Computed values

DFT-PBEsol gives InLuN<sub>2</sub> [P3m1, no. 156] a mean electron effective mass of 0.14 m_e.
r2SCAN+D4 predicts that diindium trioxide (In<sub>2</sub>O<sub>3</sub>) [C2/m, no. 12] (under biaxial strain of +1% in the (100) plane) has a mean electron effective mass of 0.18 m_e. Measurements on unstrained In2O3 (cubic, Ia-3) find an electron mass of 0.3 m_e.
MACE-MPA-0 (machine-learned potential) predicts that HfSnSe4 [I-4] has a volume of 32.4 Å³/atom.
DFT (LDA) gives SnTi<sub>3</sub> [Cmcm, no. 63] (under uniaxial strain of +1% in the [010] direction) a volume of 17.0 Å³/atom.